Calculated properties

[PBE0-D3(BJ)] gas-phase reaction Ir(hfac)(chd) + NH3 → Ir(NH2)(chd) + Hhfac, chd: 1,3-cyclohexadiene, hfac: hexafluoroacetylacetonato (remark: not checked against measurements): reaction enthalpy change, ΔH_rxn (298 K) = 115.4 kJ mol⁻¹, ΔS_rxn at 298 K and 1 bar = 49 J/(mol K)
[ωB97M-V//ωB97X-D3(BJ)] oxo-transfer reaction MoOF₄ + CO → MoF₄ + CO₂ in the gas phase (remark: this method missed its lab check on transition metals' reaction enthalpies): enthalpy change from reactants to products at 298 K = 8.4 kJ mol⁻¹, Gibbs free energy change for the reaction at 100 °C and 1 bar = -0.4 kJ mol⁻¹, Gibbs free energy change for the reaction at 200 °C and 1 bar = -2.1 kJ mol⁻¹, Gibbs free energy change for the reaction at 300 °C and 1 bar = -3.7 kJ mol⁻¹, Gibbs free energy change for the reaction at 400 °C and 1 bar = -5.1 kJ mol⁻¹
[PBE0-D3(BJ)//ωB97X-D3(BJ)] exchange reaction Co(CH₂CHCH₂)(CO)₃(g) + SiH₂Cl₂(g) → CoH(CO)₃(g) + SiHCl₂CH₂CHCH₂(g) (remark: not checked against measurements): enthalpy change from reactants to products at 298 K = 48.7 kJ mol⁻¹
[ωB97M-V//PBE0-D3(BJ)] gas-phase reaction Al(Me-amd)I2 → Al(CH3)I2 + CH3NCNCH3, Me-amd: N,N'-dimethylacetamidinate (remark: not checked against measurements): molar enthalpy of reaction at 298 K = 282.9 kJ mol⁻¹
[PW6B95-D3(BJ)//ωB97X-D3(BJ)] gas-phase silylation reaction GeH₄ + SiH₄ → GeH₃SiH₃ + H₂ (remark: not checked against measurements): enthalpy change from reactants to products at 298 K = -2.6 kJ mol⁻¹
[PBE0-D3(BJ)] gas-phase reaction Ru(allyl)2(cod) + H2 → Ru(allyl)H(cod) + propene, cod: 1,5-cyclooctadiene (remark: not checked against measurements; a species has a lower, rearranged form): reaction enthalpy change, ΔH_rxn (298 K) = 50.1 kJ mol⁻¹, ΔS_rxn at 298 K and 1 bar = 102 J/(mol K)
[PBE0-D3(BJ)] gas-phase reaction BBr3 + HF → BFBr2 + HBr: reaction enthalpy change, ΔH_rxn (298 K) = -62.0 kJ mol⁻¹, ΔS_rxn at 298 K and 1 bar = 12 J/(mol K)
[ωB97M(2)//PBE0-D3(BJ)] the gas-phase reaction Ru(acac)2(CO)2 + H2 → RuH(acac)(CO)2 + Hacac, acac: acetylacetonato (remark: not checked against measurements): reaction enthalpy change, ΔH_rxn (298 K) = 70.0 kJ mol⁻¹
[ωB97M-V//ωB97X-D3(BJ)] MoCl₄ + SiF₂ → Mo(SiClF₂)Cl₃ (insertion, gas phase) (remark: this method missed its lab check on transition metals' reaction enthalpies): enthalpy change from reactants to products at 298 K = -145.9 kJ mol⁻¹, Gibbs free energy change for the reaction at 100 °C and 1 bar = -86.5 kJ mol⁻¹, Gibbs free energy change for the reaction at 200 °C and 1 bar = -69.8 kJ mol⁻¹, Gibbs free energy change for the reaction at 300 °C and 1 bar = -53.3 kJ mol⁻¹, Gibbs free energy change for the reaction at 400 °C and 1 bar = -36.7 kJ mol⁻¹
[CCSD(T)//PBE0-D3(BJ)] gas-phase reaction Al(C2H5)2(acac) → Al(C2H5)(acac) + C2H5, acac: acetylacetonate (remark: not checked against measurements): molar enthalpy of reaction at 298 K = 303.5 kJ mol⁻¹
[PW6B95-D3(BJ)//ωB97X-D3(BJ)] exchange reaction IrF₆(g) + SiH₂Cl₂(g) → IrClF₅(g) + SiH₂ClF(g) (remark: not checked against measurements; strong spin-orbit coupling is left out): enthalpy change from reactants to products at 298 K = -84.0 kJ mol⁻¹
[r2SCAN-D4//ωB97X-D3(BJ)] gas-phase protolysis CuCl + (CH3)2NNH2 → Cu(CH3N(CH3)NH) + HCl (remark: the same calculation in ωB97M-V missed its lab check on transition metals' reaction enthalpies): enthalpy change from reactants to products at 298 K = 80.6 kJ mol⁻¹
[CCSD(T)//PBE0-D3(BJ)] gas-phase reaction Hf(NHMe)(NMe2)3 → HfH(NMe2)3 + HN=CH2 (remark: not checked against measurements): reaction enthalpy change, ΔH_rxn (298 K) = 195.9 kJ mol⁻¹
[r2SCAN-D4//ωB97X-D3(BJ)] gas-phase reaction RuO4 + SiCl(OSiH3)3 → RuO3(OSi(OSiH3)3)Cl, second reactant: a molecular model of a chloride; surface modeled: silica (remark: not checked against measurements; a species has a lower, rearranged form): enthalpy change from reactants to products at 298 K = 75.5 kJ mol⁻¹
[PBE0-D3(BJ)] gas-phase reaction CH3NCH2 → CH2N + CH3: molar enthalpy of reaction at 298 K = 299.6 kJ mol⁻¹, ΔS_rxn (298 K, 1 bar) = 159 J/(mol K)
[optB88-vdW//PBE0-D3(BJ)] the gas-phase reaction Ir(EtCp)(cod) → Ir(cod) + EtCp, cod: 1,5-cyclooctadiene (remark: not checked against measurements): molar enthalpy of reaction at 298 K = 425.3 kJ mol⁻¹
[PW6B95-D3(BJ)//ωB97X-D3(BJ)] the gas-phase silylation Nb(CH3O)5 + Si2H6 → Nb(CH3O)4(SiH3) + SiH3OCH3 (remark: not checked against measurements): enthalpy change from reactants to products at 298 K = 22.8 kJ mol⁻¹
[CCSD(T)//PBE0-D3(BJ)] the gas-phase reaction Te(NEtMe)2 + H2O → Te(NEtMe)(OH) + HNEtMe (remark: not checked against measurements): reaction enthalpy change, ΔH_rxn (298 K) = 9.9 kJ mol⁻¹
[r2SCAN-D4//PBE0-D3(BJ)] gas-phase reaction WOI → WI + O (remark: not checked against measurements): molar enthalpy of reaction at 298 K = 725.6 kJ mol⁻¹
[PBE0-D3(BJ)] gas-phase reaction cyclo[C(CH2CH3)CH2CH2CH2CH] → cyclo[C(CH2CH3)CH2CH2CHCH] + H (remark: not checked against measurements): molar enthalpy of reaction at 298 K = 332.0 kJ mol⁻¹, ΔS_rxn (298 K, 1 bar) = 117 J/(mol K)
[rev-vdW-DF2//PBE0-D3(BJ)] the gas-phase reaction MoO2I → MoO2 + I (remark: not checked against measurements): molar enthalpy of reaction at 298 K = 317.5 kJ mol⁻¹
[ωB97M-V//PBE0-D3(BJ)] gas-phase reaction NiF2 + H2 → NiHF + HF (remark: not checked against measurements): reaction enthalpy change, ΔH_rxn (298 K) = 84.7 kJ mol⁻¹, free energy change ΔG for the reaction at 298 K, 1 bar = 74 kJ mol⁻¹, free energy change ΔG for the reaction at 500 K, 1 bar = 67 kJ mol⁻¹, free energy change ΔG for the reaction at 700 K, 1 bar = 60 kJ mol⁻¹
[r2SCAN-D4//PBE0-D3(BJ)] the gas-phase reaction SeHCl → Se + HCl (remark: not checked against measurements): reaction enthalpy change, ΔH_rxn (298 K) = 140.1 kJ mol⁻¹
[r2SCAN+rVV10//PBE0-D3(BJ)] gas-phase reaction CHCCHCHCHO → CHCCHCHCO + H: molar enthalpy of reaction at 298 K = 317.7 kJ mol⁻¹